Q: What does HISS give for Ba2Pd6AuB (R-3m)?
A: The density of states N(E) averaged over approximately EF ± 0.4 eV is 0.189 states/eV per atom.

Q: What does BLYP give for Y2Pd6Sb3 (P31m)?
A: The density of states N(E) averaged over approximately EF ± 0.4 eV is 0.458 states/eV per atom.

Q: What does DFT (r2SCAN) give for Re substituting for Si in fluorite-type CoSi2 (Fm-3m) (1 in 16)?
A: The density of states N(E) averaged over approximately EF ± 0.4 eV is 0.296 states/eV per atom.

Q: What does DFT (r2SCAN) give for a neutral Mo vacancy defect in W3Mo (C2/m) (simulation box of 32 atoms)?
A: The density of states N(E) averaged over approximately EF ± 0.4 eV is 0.477 states/eV per atom.

Q: What does TM give for W2Au10Zn3Pd (Amm2)?
A: The density of states N(E) averaged over approximately EF ± 0.4 eV is 0.489 states/eV per atom.

Task: estimate the hybrid DFT (HSE06) result for PtGe2 (P-1).
Answer: density of states N(E) averaged over approximately EF ± 0.4 eV 0.344 states/eV per atom

Task: estimate the HSE06+D3(BJ) result for TiPt3Te8 (P-3m1).
Answer: density of states N(E) averaged over approximately EF ± 0.4 eV 0.370 states/eV per atom

Task: estimate the MS-PBEl result for a two-dimensional crystal of CuZnBi (remark: doubtful).
Answer: density of states N(E) averaged over approximately EF ± 0.4 eV 0.259 states/eV per atom